crystal; symmetry; theory; result
Y2ScPt9; P4/mmm, No. 123; r2SCAN; "mean Bader basin volume (Y) 12.1 Å³; mean Bader basin volume (Sc) 9.2 Å³; mean Bader basin volume (Pt) 18.6 Å³"
ScMgB; P-3m1, No. 164; r2SCAN; "mean Bader basin volume (Sc) 13.1 Å³; mean Bader basin volume (Mg) 25.2 Å³; mean Bader basin volume (B) 11.8 Å³"
Zr3Ir2AuAl3; P-62m, No. 189; r2SCAN; "mean Bader basin volume (Zr) 13.7 Å³; mean Bader basin volume (Ir) 30.1 Å³; mean Bader basin volume (Au) 31.2 Å³; mean Bader basin volume (Al) 9.1 Å³"
LaMg3Al8; P3m1; r2SCAN; "mean Bader basin volume (La) 23.4 Å³; mean Bader basin volume (Mg) 7.5 Å³; mean Bader basin volume (Al) 23.5 Å³"
La2Pt4Zn3Ge; P-4m2; r2SCAN; "mean Bader basin volume (La) 21.3 Å³; mean Bader basin volume (Pt) 24.1 Å³; mean Bader basin volume (Zn) 13.1 Å³; mean Bader basin volume (Ge) 16.4 Å³"
Pt8InAl2; C2/m, No. 12; r2SCAN; "mean Bader basin volume (Pt) 18.3 Å³; mean Bader basin volume (In) 13.5 Å³; mean Bader basin volume (Al) 4.6 Å³"
CaLa2Si2; P4/mbm, No. 127; r2SCAN; "mean Bader basin volume (Ca) 15.9 Å³; mean Bader basin volume (La) 27.3 Å³; mean Bader basin volume (Si) 32.0 Å³"
La2InN; Cmcm, No. 63; r2SCAN; "mean Bader basin volume (La) 23.9 Å³; mean Bader basin volume (In) 34.4 Å³; mean Bader basin volume (N) 15.6 Å³"